DFT results

DD-r2SCAN gives the point defect Li_Hf in monoclinic HfO2 (P21/c, no. 14) (net spin 0 μB at charge -1 and 1 μB at charge -2, in a metastable form at charge -2) (remark: one charge is never the lowest (negative U); one vibration describes it poorly; from an extrapolated curve; such values missed their lab check) a Huang Rhys factor (charge -1, from the geometry of charge -2) of 33.

optB88-vdW//rev-vdW-DF2 predicts that the reaction Al(CH3)2* → Al(CH3)* + CH3* on Ni(111) (remark: the same calculation in rev-vdW-DF2 missed its lab check) has an activation barrier from the adsorbed reactant of 0.03 eV.

LAK on r2SCAN geometries predicts that an O atom (bonded to 1 In, 1 Ga and 1 Zn; 3.53 Å from the defect) at an O vacancy (charge 0; the missing O was bonded to 2 In and 2 Zn; nearest metals Zn at 1.7 Å, In at 1.8 Å, In at 2.5 Å, Zn at 2.6 Å and Zn at 3.5 Å) in amorphous oxide with a metal composition of In:Ga:Zn = 1:1:2 (remark: such values missed their lab check; a learned potential made the glass) has a quadrupole coupling C_Q of ¹⁷O of 4.72 MHz.

LAK on r2SCAN geometries gives a Zn atom (bonded to 4 O; 3.56 Å from the defect) at interstitial H (charge -1; as H on metal; nearest metals Zn at 1.6 Å, Zn at 1.8 Å, Zn at 1.8 Å, Zn at 2.5 Å and Zn at 3.3 Å) in amorphous In-Zn-O with In:Zn = 1:3 (remark: such values missed their lab check; a learned potential made the glass; usually not the lowest form at this charge) a quadrupole coupling C_Q of ⁶⁷Zn of -14.3 MHz.

r2SCAN+rVV10 gives the reaction [C4H7O]* + Ru(tmm)(CO)3 → [C4H7O]Ru(tmm)(CO)2* + CO (Ru(tmm)(CO)3 = tricarbonyl(trimethylenemethane)ruthenium) at a full inhibitor layer of butanal (bound by butanal → C4H7O* + H*; 3.8 per nm²), less one molecule per cell, on clean C54-TiSi2(001) surface (1.57 nm² cell) (remark: a spectator ligand has slipped on or left its metal; the slab has a lower form) a reacting Ru-O distance at the transition state of 3.00 Å and a reacting Ru-C distance at the transition state of 2.73 Å.

transition-state theory on rev-vdW-DF2//r2SCAN+rVV10 gives RuO4 adsorbed on a full inhibitor layer of CF3COOH (bound by CF3COOH + NH2* → C2O2F3* + NH3; 3.4 per nm²), less one molecule per cell, on amorphous Si3N4 with surface densities of 4.3 NH2 and 4.3 NH per nm² (1.16 nm² cell, gas at 10 Pa) (remark: not checked against measurements; one patch of a glass that a learned potential made; the slab has a lower form; with estimated vibrations) a log10 of the equilibrium fractional coverage by the intact molecule, ignoring reactions (250 °C) of -7.8.

r2SCAN+rVV10 predicts that the etch step H(g) → H (on its neighbour O), with none of the surface's bonds parted (the first reaction of H• near the Si-O back bond of (*O)2(*S)SiF; S in place of one of the site's O neighbours) on hydroxylated α-cristobalite SiO2(101) with 4.9 single silanols per nm² (1.63 nm² cell) has a O-H distance at the transition state (a bond that the reaction forms) of 1.20 Å and a lower bound on the transition state's imaginary frequency of 1251 cm-1.

B2GP-PLYP-D3(BJ)//ωB97X-D3(BJ) predicts that the gas-phase dissociative ionization e⁻ + MoCl(NCMe) → MoCl⁺ + MeCN + 2 e⁻ (NCMe: acetonitrile) (remark: not checked against measurements; a ground state's spin is unsure) has a thermochemical threshold energy at 0 K of 9.49 eV.

PBEsol on HSE06 geometries predicts that the point defect Hf_i in Si (charge +1, spin 3/2, about Td symmetry, nucleus: Si with 4 Si at 2.36 Å, 8.06 Å from the atom with the most spin, mean of 24 alike) has a net spin on the atom (in its Voronoi cell) of 0.006 electrons.

ωB97M-V with measured sublimation enthalpies predicts that Mo(PF3)6 (g) + 6 H2O2 (g) = Mo (s) + 6 POF3 (g) + 6 H2O (g) (remark: this method missed its lab check) has a reaction enthalpy at 298 K of -21.70 eV.

DFT (r2SCAN) gives a Zn atom (neighbours O at 1.93, 1.93, 2.04 and 2.05 Å; H at 1.74 Å; nearest metal In at 2.90 Å; 1.74 Å from the defect) at interstitial H (charge 0; as H on metal; nearest metals Zn at 1.7 Å, In at 2.4 Å, Ga at 2.5 Å, Ga at 2.6 Å and In at 3.0 Å) in a-InGaZnO4 obtained at a quenching rate of 3 K ps⁻¹ (remark: a learned potential made the glass; this form is never the stable one in HSE06) a net s spin on the atom (in its PAW sphere) of -0.014 electrons, a net p spin on the atom (in its PAW sphere) of 0.001 electrons and a net d spin on the atom (in its PAW sphere) of 0.077 electrons.

DFT (r2SCAN) gives a Ga atom (bonded to 4 O; 3.86 Å from the defect) at an O vacancy holding one H (charge -1; as H on metal; the missing O was bonded to 1 In and 3 Ga; nearest metals Ga at 1.5 Å, Ga at 2.1 Å, Ga at 2.1 Å, In at 2.3 Å and In at 3.5 Å) in amorphous In-Ga-O with In:Ga = 1:5 (remark: not checked against measurements; a learned potential made the glass; metals trap two of the electrons, and in HSE06 such forms are almost never as stable as charge +1; without the cell's charged background, about 0.2 eV higher per unit of positive charge; with the core hole its sign may differ) an initial-state Ga 1s binding-energy shift (relative to its element's mean in the defect-free film) of -0.23 eV and an initial-state Ga 1s binding-energy shift (relative to the same atom without the defect) of -0.07 eV.